{"compound": "Mg4ZnO5", "space_group": "I4/m, #87", "system": "(100) in-plane biaxial strain of +1.5%, no out-of-plane cell relaxation", "method": "LDA", "energy relative to the unstrained cell [meV/atom]": 5.133, "mean in-plane stress, positive in tension [GPa]": 5.745}
{"compound": "Hg4Zn2S3Se3", "space_group": "P3m1", "system": "-2.25% biaxial strain in the (0001) plane", "method": "PBEsol+U", "energy relative to the unstrained cell [meV/atom]": 7.292, "mean in-plane stress, positive in tension [GPa]": -2.046}
{"compound": "BaMn2Sb2", "space_group": "I4/mmm", "system": "+2% uniaxial strain along [100]", "method": "HSE06", "remark": "not the ground state; doubtful", "energy relative to the unstrained cell [meV/atom]": 2.701, "uniaxial stress, positive in tension [GPa]": 1.456}
{"compound": "BaZnO2", "space_group": "Cmcm", "system": "+1% biaxial strain in the (010) plane", "method": "r2SCAN", "energy relative to the unstrained cell [meV/atom]": 1.445, "mean in-plane stress, positive in tension [GPa]": 1.701}